Simulation summary

When CaFeC (space group P4/nmm) is calculated with HSEsol, the computed energy gap is 0.0 eV. We ran OFR2 on Cu3Pt2Ni (space group P3m1) and found that its computed energy gap is 0.0 eV. When K2AlGaSe4 (space group C2) (C2 order with 33% unlike pairs) is calculated with hybrid DFT (HSE06), the computed energy gap is 3.6 eV. We ran DFT (LDA) on LiYbCu2P2 (space group P-3m1) (remark: doubtful: differences from other cells or methods may come from unequal k-meshes, smearings or other settings; 4f levels left out) and found that its computed energy gap is 0.0 eV. We ran hybrid DFT (HSE06) on Ti2PtCuAl2 (space group P-6m2) (-0.8% uniaxial strain along [1-100]) and found that its computed energy gap is 0.0 eV. When NbTaC2 (space group P3m1) is calculated with DFT (r2SCAN), the computed energy gap is 0.0 eV. We ran hybrid DFT (HSE06) on Rb2KAg3Sb2 (space group R-3m) (+2% biaxial strain in the (10-10) plane) and found that its computed energy gap is 1.9 eV. We ran r2SCAN+D3(BJ) on C2Cl4N3P (space group Cmcm) (at 1.5 GPa) and found that its computed energy gap is 3.8 eV. We ran HSE03 on SrBi2O4 (space group C2/m) and found that its computed energy gap is 3.5 eV. We ran hybrid DFT (HSE06) on Co2ScO6 (space group P-31m) (on the lattice of Co2BiO6) and found that its computed energy gap is 0.0 eV. We ran MS0 on anti-CdI2-type Ti2O (-2% uniaxial strain along [1-100]) and found that its computed energy gap is 0.0 eV. When Na2BrI (space group R-3m) is calculated with hybrid DFT (HSE06), the computed energy gap is 4.3 eV. We ran r2SCANh on In4Ga2P5As (space group P3m1) (+3% uniaxial strain along [1-100]) and found that its computed energy gap is 0.8 eV. We ran hybrid DFT (HSE06) on Sr2IrPt3In4 (space group P-4m2) (at 1.5 GPa) and found that its computed energy gap is 0.0 eV. When MgLa2ZrO6 (space group R-3) (+1% biaxial strain in the (0001) plane) is calculated with WC, the computed energy gap is 4.2 eV. We ran WC on B2Al4As5P (space group P3m1) and found that its computed energy gap is 0.3 eV. When Sn3Si3N8 (space group C2) (+0.5% uniaxial strain along [001]) is calculated with GW (G₀W₀@r2SCAN), the computed energy gap is 2.8 eV. We ran hybrid DFT (HSE06) on HfSnPt2Se8 (space group P2/m) (-1.5% biaxial strain in the (001) plane) and found that its computed energy gap is 1.0 eV. When VMnPt4Al2 (space group P4mm) is calculated with hybrid DFT (HSE06), the computed energy gap is 0.0 eV. We ran DFT-PBEsol on TiW2Mo3Co7 (space group R3m) and found that its computed energy gap is 0.0 eV. Experimentally, unstrained Pb9Sb8S21 (semseyite, C2/c) has a band gap of 1.5 eV. We ran hybrid DFT (HSE06) on semseyite (Pb9Sb8S21) (+1.12% shear strain between [100] and [010]) and found that its computed energy gap is 2.2 eV. When BaCaPd2Si2 (space group P4mm) is calculated with DFT (r2SCAN), the computed energy gap is 0.0 eV. When WAu5 (space group P-62m) is calculated with DFT-PBEsol, the computed energy gap is 0.0 eV. We ran DFT-PBEsol on ZnTi2O4 (space group Fd-3m) (-1% biaxial strain in the (111) plane) and found that its computed energy gap is 0.0 eV.